{"formula": "lithium lead lanthanum selenide (LiPbLaSe₃)", "sg": "P2₁/m", "xc": "r2SCAN+rVV10", "occupation n_6s per Pb atom": 1.9, "band center ε_6s − E_VBM of occupied Pb states [eV]": -7.01, "occupation n_6p per Pb atom": 1.6, "occupation n_5d per La atom": 1.8, "occupation n_4f per La atom": 0.2, "band center ε_4f − E_VBM of occupied La states [eV]": -1.37}
{"formula": "Ag1 Ba1 O8 S2", "sg": "C2/m", "xc": "r2SCAN", "occupation n_4d per Ag atom": 9.4, "band center ε_4d − E_VBM of occupied Ag states [eV]": -2.34, "occupation n_5p per Ba atom": 6.0, "band center ε_5p − E_VBM of occupied Ba states [eV]": -10.94, "occupation n_3p per S atom": 1.2, "band center ε_3p − E_VBM of occupied S states [eV]": -6.36}
{"formula": "Tb₈CoGa₃ intermetallic", "sg": "P6₃mc", "xc": "r2SCAN", "occupation n_5d per Tb atom": 2.1, "band center ε_5d − E_VBM of occupied Tb states [eV]": -1.64, "occupation n_3d per Co atom": 7.8, "band center ε_3d − E_VBM of occupied Co states [eV]": -1.77, "occupation n_4s per Ga atom": 1.2, "band center ε_4s − E_VBM of occupied Ga states [eV]": -6.36}
{"formula": "manganese protactinium oxide (MnPaO₅)", "sg": "C2/c", "xc": "r2SCAN", "occupation n_2p per O atom": 4.6, "EF-referenced center of mass of the occupied O 2p partial DOS [eV]": -2.41}
{"formula": "C₃H₃BrN₂", "sg": "P2₁/c", "xc": "r2SCAN+rVV10", "occupation n_4p per Br atom": 5.0, "band center ε_4p − E_VBM of occupied Br states [eV]": -2.79}
{"formula": "manganese copper antimonide (MnCuSb)", "sg": "F4̄3m", "xc": "r2SCAN", "occupation n_5p per Sb atom": 4.2, "EF-referenced center of mass of the occupied Sb 5p partial DOS [eV]": -3.81}
{"formula": "catamarcaite Cu₆GeWS₈", "xc": "r2SCAN", "occupation n_3p per S atom": 4.7, "band center ε_3p − E_VBM of occupied S states [eV]": -4.13}
{"formula": "Au₂AgGa intermetallic", "sg": "P4/mmm", "xc": "r2SCAN", "occupation n_4p per Ga atom": 2.3, "EF-referenced center of mass of the occupied Ga 4p partial DOS [eV]": -4.75}